DFT results

Crystal, Case, Theory, Remark, Common logarithm of the transition-state theory (TST) rate per bond per second with 1 molar pre-associated etchant at 80 °C
the aqueous cleavage of the Si-O bond of Si(OSiH3)(OH)F-OSiH3 (a cluster model of SiO2) by two HF, "3 further explicit waters, etchant at 1 mol/L, its parts already together, associative path", LC-ωPBE-D3(BJ)/SMD//B3LYP-D4, this method missed its lab check; the change with temperature is unreliable, 3.2